Calculated properties

We ran HSE06 on hydrogen interstitial (H_i) in a-In-Ga-Zn-O with In:Ga:Zn = 1:3:2 (O of the OH group coordinated to 1 In + 1 Zn, avg. of 3 sites, ε_F at CBM, vs. 1/2 H2) (remark: a learned potential made the glass; not checked against measurements) and found that its formation energy (charge +1) is -0.53 eV.
We ran r²SCAN+rVV10 on an orthorhombic (Pca2_1) HfO2(001) ferroelectric capacitor with Mo(110) electrodes at zero bias (10 cation planes thick, bcc Mo strained to fit the film, abrupt single-domain model, polarization counted from cubic fluorite, at the interface that the polarization points away from) (remark: not checked against measurements) and found that its areal density of contacts from the film's O to the electrode's Mo is 19.1 per nm², its shortest length of contacts from the film's O to the electrode's Mo is 2.06 Å, its mean length of contacts from the film's O to the electrode's Mo is 2.19 Å, its areal density of contacts from the film's Hf to the electrode's Mo is 28.0 per nm², its shortest length of contacts from the film's Hf to the electrode's Mo is 2.94 Å and its mean length of contacts from the film's Hf to the electrode's Mo is 3.43 Å.
We ran r²SCAN ΔSCF on r²SCAN+rVV10 geometries on a surface Si atom (bonded to 2 Si, and to In of the adsorbate; 0.8 Å above the adsorbate-free surface's top heavy atom) beside reacted InMe3 (split into CH3In (on Si) and 2 × CH3 (on Si)) on clean Si(111)-(2×2) adatom–rest-atom surface (coverage = 0.65/nm2) (remark: its lab check passed, but had no case like this; the real surface's full reconstruction is left out; other products may be lower) and found that its core-level Si 2p3/2 binding energy (from the vacuum level of the adsorbate-free surface, calibrated to one measured line) is 103.43 eV, its core-level Si 2p3/2 binding-energy shift (relative to the substrate's own line) is -0.65 eV, its initial-state part of the Si 2p3/2 shift (relative to the substrate's own line) is -0.45 eV and its final-state (screening) part of the Si 2p3/2 shift (relative to the substrate's own line) is -0.20 eV.
When the gas-phase conversion of B(CH3)2(OCH3) to B(CH3)(OCH3)2 via protonolysis by CH3OH with release of CH4 is calculated with PBE0-D3(BJ)//ωB97X-D3(BJ) (remark: the same calculation in ωB97M-V missed its lab check on activation energies), the activation enthalpy at 298 K (from separated reactants, singlet path) is 106.2 kJ/mol.
When an In atom (with a share of the trapped electrons; neighbours O at 2.13, 2.19, 2.20, 2.27 and 2.37 Å; nearest metal In at 2.87 Å; 1.84 Å from the defect) at an O vacancy with one H 2.6 Å away (charge -1; as H on metal; the missing O was bonded to 3 In; the metals nearest to the vacant site are In at 1.7 Å, In at 1.8 Å, In at 2.3 Å, In at 3.1 Å and Ga at 3.4 Å) in amorphous In-Ga-Zn oxide (In:Ga:Zn = 2:1:1) is calculated with r²SCAN (remark: not checked against measurements; a learned potential made the glass; it may ionize in a larger cell; metals trap two of the electrons, and in HSE06 such forms are almost never as stable as charge +1; without the cell's charged background, about 0.2 eV higher per unit of positive charge; with the core hole its sign may differ), the initial-state In 1s binding-energy shift (relative to its element's mean in the defect-free film) is -0.22 eV and the initial-state In 1s binding-energy shift (relative to the same atom without the defect) is 0.52 eV.
We ran r²SCAN+rVV10 on the ligand transfer F* + Si(CH3)3(NMe2) → NMe2* + SiF(CH3)3, which hands NMe2 to a top Ga atom (originally bonded to 3 F and 2 O) on fluorinated β-Ga2O3(010), with 11.6 F per nm² (1.37 nm² cell) (remark: the surface is metastable, as it has a lower form) and found that its Bader charge of the reacting F atom at the transition state is -0.85 e, its Bader charge of the reacting Si atom at the transition state is 2.98 e and its Bader charge of the reacting N atom at the transition state is -1.17 e.
We ran rev-vdW-DF2//r²SCAN+rVV10 on SiH3(NMe2) adsorbed on zinc-blende ZnS(110), with one H2S for each top Zn, a third of them split into SH and H (coverage 0.82 per nm², intact) (remark: not checked against measurements; the surface is metastable, as it has a lower form; at best metastable, as a reacted form is lower in r2SCAN+rVV10) and found that its adsorption energy (negative if bound) is -0.51 eV.
We ran PBEsol on La dopant at the coincident-lattice interphase boundary between Cu(111) and body-centred cubic Ta(110) (0.78 nm² of interface per solute atom, supercell with 14:10 surface cells, rotation angle 10.2°, in-plane strains in Ta of 3.1% and -2.7%) (remark: not checked against measurements; an idealized interface, with no sites tried inside the Ta) and found that its segregation energy from a substitutional site in bulk Cu (negative if bound) (most stable site) is -0.73 eV.
When Ir(CO) adsorbed on Si-terminated IrSi(011) (axes b < a < c) precovered with 15.3 Si per nm² (1.57 nm² cell) is calculated with rev-vdW-DF2 (remark: the surface itself rearranges; the layer rearranges into a lower form than its reference; an adsorbed state may be short-lived; the layer is metastable), the net Bader charge on the adsorbate is -1.18 e, the work function change on adsorption is 0.14 eV and the highest harmonic wavenumber of the adsorbate is 1985 cm-1.
When the reaction Ir(CH2CHCH2)3* → Ir(CH2CHCH2)2(CH2CCH2)* + H* on Ir(111) precovered with 3.1 CH2CHCH2 per nm² (1.61 nm² cell) is calculated with harmonic transition-state theory on RPBE//rev-vdW-DF2 (remark: any barrier to entering the layer is left out; may be too fast, as any rise to the separated fragments isn't counted), the log10 of the reaction probability per collision from the gas (300 °C, if the layer doesn't block it) is -27.8.
We ran r²SCAN on Pd_Ga in CuAu-type GaInAs2 (μ_tot(q = +1) = 0 μB, μ_tot(q = 0) = 1 μB) (remark: such barriers missed their lab check, and real ones can be far lower) and found that its Marcus capture barrier (electron capture at charge +1) is 0.31 eV, its classical capture barrier from the configuration-coordinate curves (hole capture at charge 0) is 0.00 eV and its Marcus capture barrier (hole capture at charge 0) is 0.00 eV.
We ran r²SCAN on Ni migration by the vacancy mechanism in PtAl2 (space group Fm-3m) (on Al's site, paired with a vacancy of Al) (remark: not checked against measurements) and found that its solute-vacancy binding energy (positive if they attract) is 0.32 eV.
We ran r²SCAN on an extra O atom in amorphous W39Si23N38 (mean over cells) (remark: not checked against measurements; a cell of the glass isn't fully settled; the settled glass's own saddles weren't calculated, which makes the barrier unsure; a lower path may have been missed; a learned potential made the glass) and found that its zero-point correction to the activation energy of permeation (from triplet O2 gas) is 0.02 eV.
When the etch step (*Ge)(*GeH)2GeF + HF(g) → (*GeH)2GeF2 + *GeH (HF breaking the Ge-Ge back bond) on (110)-oriented germanium in which every top surface atom carries one H atom (cell area 1.36 nm²) is calculated with transition-state theory on r²SCAN+rVV10 (remark: this method missed its lab check on barriers), the log10 of the rate of crossing the barrier in s⁻¹ (from the gas at 1 Torr, per free site, 25 °C) is -18.9, the log10 of the rate of crossing the barrier in s⁻¹ (from the gas at 1 Torr, per free site, 250 °C) is -9.4, the log10 of the rate of crossing the barrier in s⁻¹ (from the gas at 1 Torr, per free site, 600 °C) is -4.3, the log10 of the rate constant of crossing the barrier in s⁻¹ (from the adsorbed state, 25 °C) is -15.9, the log10 of the rate constant of crossing the barrier in s⁻¹ (from the adsorbed state, 250 °C) is -3.7 and the log10 of the rate constant of crossing the barrier in s⁻¹ (from the adsorbed state, 600 °C) is 2.8.
We ran LC-ωPBE on a near-interface Si dangling bond backed by three C, Al2O3 on 4H-SiC(0001) (0.8 Å into the 4H-SiC from interface 1, the Si face, (0001), of 4H-SiC against Al2O3, total charge 0, reaction: Si• + HCl → Si-Cl + H) (remark: one path at one site in one model; the start was held apart, and is no minimum; a doubtful saddle; no saddle lies above both ends; not checked against measurements) and found that its forward barrier is 0.00 eV.
We ran r²SCAN on interstitial oxygen close to the interface between Al2O3 and GaN(0001) (5.4 Å into the GaN from interface 2, the N face, (000-1), of GaN against Al2O3, bonded to 4 Ga at charge +2, bonded to 2 Ga + 1 N at charge 0) (remark: one site in one model; includes a wider rearrangement of the stack; the defect moves or rebonds away from this site; the same calculation in HSE06 missed its lab check) and found that its transition level above valence band of GaN (+2/+1) is 0.87 eV and its transition level above valence band of GaN (+1/0) is 1.16 eV.
When a single O atom inserted into amorphous Ta39Al14N47 (no ZPVE, mean of per-cell values) is calculated with PBEsol on rescaled r²SCAN geometries (remark: not checked against measurements; a lower path may have been missed; an unconverged hop may be higher; for H in metallic glasses such barriers are mostly above the measured ones; a learned potential made the glass), the activation energy of permeation (per atom, from triplet O2 gas) is -2.12 eV.
We ran r²SCAN on a Zn atom (bonded to 5 O; to 4 O without the defect; 2.48 Å from the defect) at an O vacancy with one H 2.5 Å away (charge +1; as H on metal; the missing O was bonded to 3 Ga; the metals nearest to the vacant site are Ga at 1.8 Å, Ga at 2.2 Å, Ga at 2.3 Å, Zn at 2.8 Å and Ga at 3.1 Å) in amorphous indium gallium zinc oxide with an atomic ratio of In:Ga:Zn = 1:4:1 (remark: such values missed their lab check; a learned potential made the glass; the sign means little, as η is near 1) and found that its quadrupole coupling C_Q of ⁶⁷Zn is 6.6 MHz and its field-gradient asymmetry η is 0.93.
We ran HSE06 ΔSCF on r²SCAN+rVV10 geometries on a surface O atom (bonded to H and 2 Hf, and to Al of the adsorbate; 0.1 Å above the adsorbate-free surface's top heavy atom) beside the adsorbed product of the step O-H* + AlCl3 → O-AlCl2* + HCl on hydroxylated monoclinic HfO2(001), with 7.6 bridging OH per nm² (coverage 0.95 per nm²) (remark: its lab check passed, but had no case like this; the product may have lower forms) and found that its core-level O 1s binding energy (from the vacuum level of the adsorbate-free surface, calibrated to one measured line) is 537.44 eV and its core-level O 1s binding-energy shift (relative to the substrate's own line) is 2.13 eV.
When α-Ga2O3 (R-3c) doped with Al on 1.56% of the Ga sites (6.5×10²⁰ cm⁻³) (regularly spaced neutral dopants, constrained to the pristine r2SCAN cell) is calculated with r²SCAN (remark: not checked against measurements), the mean linear lattice strain if the cell were freed is -0.066 %, the lattice strain along c if the cell were freed is -0.049 %, the lattice strain perpendicular to c if the cell were freed is -0.075 %, the linear lattice strain per dopant density is -1.02 Å³ and the theoretical change in the band gap from the dopants' lattice strain alone is 0.023 eV.
We ran r²SCAN-D4/SMD//B3LYP-D4 on the aqueous-phase reaction of H3PO4 with Zr(OH)3(OSiF3) to form SiF3(OP(O)(OH)2) and Zr(OH)4 (solutes in molecular (undissociated) form, 1 M in pure water, implicit solvation only) (remark: checked against only a few measurements) and found that its Gibbs energy of reaction at 25 °C is 48.2 kJ/mol.
We ran r²SCAN + transition-state theory with a kT/h prefactor on an N dangling bond (backed by three Ga) near the interface of Al2SiO5 on GaN(0001) (1.1 Å into the GaN from interface 2, the N face, (000-1), of GaN against Al2SiO5, total charge +1, reaction: among the atoms of N-H + H on an anion, a step that breaks N-H and O-H and forms N-H and O-H) (remark: one path at one site in one model; a more direct path may be much lower; the reactants have a lower arrangement; not checked against measurements) and found that its log10 of the zero-point-corrected forward rate per second (at 125 °C) is -7.6 and its log10 of the zero-point-corrected forward rate per second (at 400 °C) is 1.0.
When the reaction O-AlMe(OiPr)* + H2O → O-Al(OH)(OiPr)* + CH4 (co-reactant's ligand exchange; following O-H* + AlMe2(OiPr) → O-AlMe(OiPr)* + CH4; the grafted Al is bonded to two O of the surface) on hydroxylated monoclinic ZrO2(-111), with 4.5 bridging OH per nm² (1.33 nm² cell) is calculated with HSE06-D3(BJ)//r²SCAN+rVV10, the lowest unoccupied level of the slab (after the step, with any gaseous product gone, relative to vacuum) is -1.35 eV.
When the reaction O-H* + Cr(acac)3 → O-Cr(acac)2* + Hacac (first ligand exchange) on α-cristobalite SiO2(101) with 4.9 single silanols per nm² (1.63 nm² cell) is calculated with HSE06-D3(BJ)//r²SCAN+rVV10 (remark: not checked against measurements), the desorption energy of the gaseous product is 1.31 eV.
When Ag_Zn–V_O in wurtzite zinc monoxide (space group P63mc, No. 186) (charge 0, spin 1/2, about Cs symmetry, nucleus: O with 4 Zn at 1.94 to 1.99 Å, 3.5 Å from the atom with the most spin, mean of 2 alike) is calculated with r²SCAN on HSE06 geometries (remark: this charge is never the stable one), the quadrupole coupling eQVzz/h of ¹⁷O is -0.79 MHz and the net spin on the atom (in its Voronoi cell) is 0.029 electrons.
We ran rev-vdW-DF2//r²SCAN+rVV10 on the reaction Hf* + 4 F* + 3 HCl(g) → Hf vacancy + HfFCl3(g) + 3 HF(g) at a top Hf atom (originally bonded to 6 F; already out on the surface, 6.3 Å from its lattice site) on fluorinated (-111) surface of monoclinic HfO2 with 18.3 F atoms per nm² (rebuilt surface, 1.31 nm² simulation cell) (remark: r2SCAN+rVV10 missed its lab check on which materials etch; the surface has many rebuilt forms, and lower ones may exist; the surface is metastable, as it has a lower form) and found that its overall reaction energy per atom removed is 2.64 eV.
We ran RPBE on rescaled PBEsol geometries on the ledge along [0-11] characteristic of vicinal planes tilted towards (100) from the (211) face of cubic wolfram (space group Im-3m, No. 229) (single-layer height, without reconstruction) (remark: the same calculation in r2SCAN+rVV10 missed its lab check; not converged with the slab's thickness or the k-mesh; depends on the convention for the terraces' area, here their perpendicular projection) and found that its ratio of step energies (this one's per length to that of the step along [-111]) is 2.19.
We ran DD-PBE0 on HSE06 geometries on Ca on Y's site next to a vacancy of O in cubic Y2O3 (space group Ia-3) (charge 0, spin 1/2, on the Y site with 6 O at a mean 2.28 Å, about C1 symmetry, nucleus: Y with 5 O at 2.17 to 2.31 Å, 3.71 Å from the atom with the most spin) and found that its net spin on the atom (in its Voronoi cell) is 0.131 electrons.
We ran r²SCAN on an O atom (bonded to 4 Zn; to 1 Ga and 3 Zn without the defect; 2.44 Å from the defect) at an O vacancy (charge +2; the missing O was bonded to 1 Ga and 2 Zn; nearest metals Zn at 1.8 Å, Ga at 2.4 Å, Zn at 2.5 Å, Zn at 2.7 Å and Ga at 2.8 Å) in amorphous indium gallium zinc oxide with an atomic ratio of In:Ga:Zn = 1:3:6 (remark: not checked against measurements; a learned potential made the glass; includes a lasting rearrangement of the glass; without the cell's charged background, about 0.2 eV higher per unit of positive charge; with the core hole its sign may differ) and found that its initial-state O 1s binding-energy shift (relative to its element's mean in the defect-free film) is 0.03 eV and its initial-state O 1s binding-energy shift (relative to the same atom without the defect) is -0.03 eV.
We ran r²SCAN+rVV10 on the reaction N-H* + SiH2(NMe2)2 → N-SiH2(NMe2)* + HNMe2 (first ligand exchange) on β-Si3N4(0001) terminated with 6.0 NH2 and 6.0 NH groups per nm² (cell area 1.50 nm²) and found that its zero-point correction to the activation barrier (from the adsorbed state) is -0.06 eV, its zero-point correction to the transition-state energy (relative to the separated reactants) is -0.04 eV, its zero-point correction to the adsorption energy before reaction is 0.02 eV and its zero-point correction to the reaction energy (from the separated reactants to the separated products) is 0.00 eV.
We ran HSE06 on Pt_Ti in rutile (titanium(IV) oxide) (μ_tot(q = +2) = 2 μB, μ_tot(q = +1) = 1 μB) (remark: the spin is unsure; depends on the cell's size; such barriers missed their lab check, and real ones can be far lower) and found that its Marcus capture barrier (electron capture at charge +2) is 1.26 eV.
We ran optB88-vdW//rev-vdW-DF2 on AlCpCl adsorbed on Al/Cu-terminated η2-CuAl(001) (axes b < c < a) (remark: the same calculation in rev-vdW-DF2 missed its lab check) and found that its formation energy (against Al(s), CH4(g), HCl(g) and H2(g)) is 3.33 eV.